zincblende boron nitride, zirconium dopant on a boron site (Zr_B), charge state q = 0, spin S = 1/2 | hybrid DFT (HSE06) (remark: from a small supercell, whose images affect the defect strongly; the force constants are rough) | on-site force constant of Zr along the softest direction: 31.6 eV/Å² | intermediate principal on-site spring constant k_mid of zirconium: 33.2 eV/Å² | on-site force constant of Zr along the stiffest direction: 46.3 eV/Å²